compound; symmetry; functional; result
LiMg2Ga; P63/mmc; r2SCAN, from the optical spectrum; intraband plasma frequency 3.89 eV
Ge3Ir2Te3; R-3, no. 148; r2SCAN+rVV10; "conduction-band density of states effective mass 0.54 mₑ; lightest principal electron mass 0.28 mₑ; heaviest principal electron mass 0.41 mₑ; energy separation to the next conduction band at the CBM 0.00 eV; hole DOS mass 0.10 mₑ; minimum eigenvalue of the hole effective-mass tensor 0.11 mₑ"